Simulation summary

[DFT (r2SCAN)] SnIn3O6 in R-3: mean Bader charge (In) = 1.83 e, mean Bader charge (Sn) = 2.43 e, mean Bader charge (O) = -1.32 e
[r²SCAN+rVV10] C6H15N3O10P2 in P21: mean Bader charge (C) = 0.67 e, mean Bader charge (H) = 0.44 e, mean Bader charge (P) = 3.88 e, mean Bader charge (O) = -1.46 e, mean Bader charge (N) = -1.30 e
[r²SCAN+rVV10] C8H10O4 in P-1: mean Bader charge (C) = 0.49 e, mean Bader charge (H) = 0.08 e, mean Bader charge (O) = -1.19 e
[r²SCAN+rVV10] B8S16 in P21/c: mean Bader charge (B) = 1.76 e, mean Bader charge (S) = -0.88 e
[DFT (r2SCAN)] AlZr4Sc3 in Immm: mean Bader charge (Sc) = 1.14 e, mean Bader charge (Zr) = -0.43 e, mean Bader charge (Al) = -1.72 e
[DFT (r2SCAN)] Y2Mo3Ge4 in P21/c: mean Bader charge (Y) = 1.58 e, mean Bader charge (Mo) = 0.25 e, mean Bader charge (Ge) = -0.97 e
[r²SCAN+U+rVV10] CuRbBr3 in I4/mmm: mean Bader charge (Rb) = 0.87 e, mean Bader charge (Cu) = 0.70 e, mean Bader charge (Br) = -0.52 e
[DFT (r2SCAN)] InMgBa6 in I4/mmm: mean Bader charge (Ba) = 0.52 e, mean Bader charge (Mg) = -1.06 e, mean Bader charge (In) = -1.87 e
[r²SCAN+rVV10] rock-salt KCl: mean Bader charge (K) = 0.85 e, mean Bader charge (Cl) = -0.85 e
[DFT (r2SCAN)] Cu2KH3 in Cmcm: mean Bader charge (K) = 0.81 e, mean Bader charge (Cu) = 0.21 e, mean Bader charge (H) = -0.41 e
[DFT (r2SCAN)] IrCa2Si2 in C2/m: mean Bader charge (Ca) = 1.34 e, mean Bader charge (Ir) = -1.85 e, mean Bader charge (Si) = -0.42 e
[DFT (r2SCAN)] BaBe(PO4)F in Cc: mean Bader charge (Ba) = 1.73 e, mean Bader charge (Be) = 1.77 e, mean Bader charge (P) = 3.88 e, mean Bader charge (O) = -1.62 e, mean Bader charge (F) = -0.90 e
[DFT (r2SCAN)] ZnCaO2 in Pna21: mean Bader charge (Ca) = 1.54 e, mean Bader charge (Zn) = 1.24 e, mean Bader charge (O) = -1.39 e
[r²SCAN+U] NiZnGeO4 in Cmcm: mean Bader charge (Zn) = 1.31 e, mean Bader charge (Ni) = 1.39 e, mean Bader charge (Ge) = 2.41 e, mean Bader charge (O) = -1.28 e
[DFT (r2SCAN)] HfCu2K2Se4 in C2/m: mean Bader charge (K) = 0.80 e, mean Bader charge (Cu) = 0.35 e, mean Bader charge (Hf) = 2.10 e, mean Bader charge (Se) = -1.10 e
[DFT (r2SCAN)] Rb3AuSi4 in Pmmn: mean Bader charge (Rb) = 0.77 e, mean Bader charge (Au) = -1.02 e, mean Bader charge (Si) = -0.32 e